Computed values

orthorhombic La<sub>2</sub>RhSn<sub>4</sub>(1 1 0) (Amm2, orthorhombic), 4.8 Å thick film by DFT-PBEsol -> E<sub>vac</sub> − E<sub>F</sub> 3.5 eV
CuSn2 (Pnma), (001) surface, 11.7 Å film by hybrid DFT (HSE06) -> E<sub>vac</sub> − E<sub>F</sub> 4.6 eV
tetragonal ZrTi<sub>2</sub>C<sub>3</sub>(1 1 0) (I4/mmm, tetragonal), 6.7 Å thick film by DFT-PBEsol -> E<sub>vac</sub> − E<sub>F</sub> 4.2 eV
ZrAuZn<sub>2</sub>, thin film exposing the (110) face, roughly 9 angstroms thick by DFT-PBEsol -> E<sub>vac</sub> − E<sub>F</sub> 4.4 eV
tetragonal La<sub>4</sub>CoTe<sub>2</sub>(1 0 0) (I4/mmm, tetragonal), 12.1 Å thick film by hybrid DFT (HSE06) -> E<sub>vac</sub> − E<sub>F</sub> 2.5 eV
Ba<sub>3</sub>Sr, thin film exposing the (001) face, roughly 14 Å in thickness, a {110} face of the cubic parent, outermost barium substituted with calcium by hybrid DFT (HSE06) (remark: doubtful: this k-mesh is coarse for a metal) -> E<sub>vac</sub> − E<sub>F</sub> 2.5 eV
LiNi<sub>2</sub>Si, thin film exposing the (110) face, approximately 10 Å thick, with Mg on the outermost Li sites by rMS-RPBEl -> E<sub>vac</sub> − E<sub>F</sub> 3.7 eV
cubic AgS<sub>2</sub>(0 0 1) (Pa-3, cubic), 12.2 Å thick film by HISS+SOC -> E<sub>vac</sub> − E<sub>F</sub> 5.8 eV
rhombohedral HfTi<sub>2</sub>C<sub>2</sub>(11-20) (R-3m, rhombohedral), 6.3 Å thick film by r2SCAN+SOC -> E<sub>vac</sub> − E<sub>F</sub> 3.3 eV
LaPdIn2, (001) film, about 11 Å thick, with Cd for the outermost In by hybrid DFT (HSE06) -> E<sub>vac</sub> − E<sub>F</sub> 3.8 eV
tetragonal RuRh<sub>2</sub>(0 0 1) (I4/mmm, tetragonal), 11.3 Å thick film by hybrid DFT (HSE06) -> E<sub>vac</sub> − E<sub>F</sub> 4.7 eV
tetragonal Ta<sub>2</sub>Ni<sub>3</sub>(1 0 0) (P4/nmm, tetragonal), 7.8 Å thick film by hybrid DFT (HSE06) -> E<sub>vac</sub> − E<sub>F</sub> 4.1 eV